ordered Ge0.25Si0.75C (P-4m2), under uniaxial strain of -3% in the [001] direction; r²SCAN; mean transverse normal strain: 0.797 %
GeBiTe3 (R-3), under uniaxial strain of +1.5% in the [1-100] direction; r2SCAN+D3(BJ); mean transverse normal strain: -0.500 %
Ge5Si (P3m1), under uniaxial strain of +0.8% in the [0001] direction; r²SCAN; mean transverse normal strain: -0.108 %
aluminium diboride (P6/mmm), under uniaxial strain of -0.5% in the [0001] direction; r²SCAN; mean transverse normal strain: -0.024 %
lithium tantalum oxide (Li7TaO6) (R3), under uniaxial strain of -2.4% in the [0001] direction; r²SCAN; mean transverse normal strain: 0.717 %
2H-stannic sulfide (P-3m1), under uniaxial strain of +1.6% in the [11-20] direction; r2SCAN+D3(BJ); mean transverse normal strain: -0.430 %
AlP (P42/mnm), +1.5% uniaxial strain along [001]; r²SCAN; mean transverse normal strain: -0.476 %
MnBeZn2O4 (I-42m), -0.8% uniaxial strain along [110]; HSE; mean transverse normal strain: 0.299 %